{"compound": "Sn₂ZnO₃", "space_group": "Pmn2₁, No. 31", "system": "atomically thin sheet, 2-layer-thick film", "method": "r²SCAN", "calculated VBM–CBM gap [eV]": 1.99}
{"compound": "(100)-oriented Ge₂Si surface", "space_group": "P2₁, No. 4", "system": "11.7 Å film with H-terminated surfaces", "method": "PBEsol", "calculated VBM–CBM gap [eV]": 1.03}
{"compound": "In3P2Sb", "space_group": "Cmc21", "system": "(110) surface, 12.7 Å film", "method": "HISS+SOC", "calculated VBM–CBM gap [eV]": 1.77}
{"compound": "HfGe₂BiO₈", "space_group": "I4̄m2, No. 119", "method": "PBEsol", "calculated VBM–CBM gap [eV]": 0.00}
{"compound": "(110)-oriented half-Heusler LiGaSi surface", "system": "film 10.3 angstroms in thickness", "method": "HSE06", "calculated VBM–CBM gap [eV]": 0.00}
{"compound": "(001)-oriented FeB-type ZrGe surface", "system": "film 13.4 angstroms in thickness", "expt.": "bulk ZrGe (Pnma): band gap = 0 eV (metallic, no gap)", "method": "HSEsol", "calculated VBM–CBM gap [eV]": 0.00}
{"compound": "BaRuIrAs₂", "system": "(100) surface slab, ≈8 Å thick, Ru → Cu substitution at the outermost Ru sites", "method": "PBEsol", "calculated VBM–CBM gap [eV]": 0.00}
{"compound": "(100)-oriented Mg₂InBi surface", "space_group": "Pmmn, No. 59", "system": "film 13.3 angstroms in thickness", "method": "HSE06", "calculated VBM–CBM gap [eV]": 0.00}
{"compound": "Hf₈Ni₄AsP₃", "space_group": "Cm, No. 8", "method": "r²SCAN+rVV10", "calculated VBM–CBM gap [eV]": 0.00}
{"compound": "Mg₃Y₃AuCu₂", "space_group": "P6̄2m, No. 189", "method": "r²SCAN", "calculated VBM–CBM gap [eV]": 0.00}
{"compound": "Rh₃Ni", "space_group": "Pm3̄m, No. 221", "method": "r²SCAN", "calculated VBM–CBM gap [eV]": 0.00}
{"compound": "(101̄0)-oriented CaPd₂NiGa₄ surface", "space_group": "R3̄m, No. 166", "system": "film 3.6 angstroms in thickness", "method": "HISS", "calculated VBM–CBM gap [eV]": 0.00}
{"compound": "Cu₂Zn₃HgB₂Se₈", "space_group": "C2, No. 5", "method": "BEEF-vdW", "calculated VBM–CBM gap [eV]": 0.66}
{"compound": "NaRhS₂", "space_group": "P3̄m1, No. 164", "method": "SOGGA", "calculated VBM–CBM gap [eV]": 0.84}
{"compound": "Ta10W", "space_group": "C2/m", "system": "(001) surface, 18.5 Å film", "method": "HSE06", "calculated VBM–CBM gap [eV]": 0.00}
{"compound": "Ni₃Sn₂Sb", "space_group": "Cmcm, No. 63", "method": "HISS", "calculated VBM–CBM gap [eV]": 0.00}
{"compound": "(001)-oriented Au₂Cu surface", "space_group": "I4/mmm, No. 139", "system": "film 5.7 angstroms in thickness", "method": "HSEsol+SOC", "calculated VBM–CBM gap [eV]": 0.00}
{"compound": "PtPd₂Te₃Se₃", "space_group": "R3, No. 146", "system": "atomically thin sheet, 1L", "method": "r²SCAN+rVV10", "calculated VBM–CBM gap [eV]": 0.64}
{"compound": "Sc₅Se₄S", "space_group": "I4/m, No. 87", "method": "HSE06", "calculated VBM–CBM gap [eV]": 0.00}
{"compound": "Fe₄As₃PSe₄", "space_group": "P1, No. 1", "method": "HSE06", "calculated VBM–CBM gap [eV]": 1.24}
{"compound": "(100)-oriented tetragonal YSF surface", "system": "film 14.9 angstroms in thickness", "method": "HSE06", "calculated VBM–CBM gap [eV]": 2.62}
{"compound": "Ge2Sb4STe7", "space_group": "Pm", "system": "sheet, 2 layers", "method": "r²SCAN", "calculated VBM–CBM gap [eV]": 0.00}
{"compound": "(101)-oriented Ca₄La₂As₃O₂ surface", "space_group": "I4/mmm, No. 139", "system": "film 13.3 angstroms in thickness", "method": "PBEsol", "calculated VBM–CBM gap [eV]": 0.00}
{"compound": "(100)-oriented AgIn₂PSe₂ surface", "space_group": "I4̄m2, No. 119", "system": "film 6.3 angstroms in thickness", "method": "r²SCAN", "calculated VBM–CBM gap [eV]": 0.00}
{"compound": "Ag₂Sn", "system": "(100) surface slab, ≈7 Å thick, Sn → In substitution at the outermost Sn sites", "method": "HSE06", "calculated VBM–CBM gap [eV]": 0.00}
{"compound": "(100)-oriented Au₄Cu surface", "space_group": "I4/m, No. 87", "system": "film 9.6 angstroms in thickness", "method": "HSE06", "calculated VBM–CBM gap [eV]": 0.00}
{"compound": "(100)-oriented TiCoPtGa surface", "space_group": "I4̄m2, No. 119", "system": "film 3.9 angstroms in thickness", "method": "HSE06", "calculated VBM–CBM gap [eV]": 0.00}
{"compound": "Mo₂AsP", "space_group": "Pmc2₁, No. 26", "method": "HSE06", "calculated VBM–CBM gap [eV]": 0.00}
{"compound": "La₃Ga₆Si₅Ge", "space_group": "R3, No. 146", "method": "r²SCAN", "calculated VBM–CBM gap [eV]": 0.00}
{"compound": "(101̄0)-oriented Zr₃CuAl₃Si₂ surface", "space_group": "P6̄2m, No. 189", "system": "film 17.4 angstroms in thickness", "method": "HSE06", "calculated VBM–CBM gap [eV]": 0.00}
{"compound": "Ba2AuP", "space_group": "Fm-3m", "system": "(110) surface, 16.5 Å film", "method": "r²SCAN", "calculated VBM–CBM gap [eV]": 0.78}
{"compound": "Mg₂B", "space_group": "C2/m, No. 12", "method": "r²SCAN+rVV10", "calculated VBM–CBM gap [eV]": 0.00}